Computed values

- AlSiP (Cm): r²SCAN average volume per atom 20.5 Å3/atom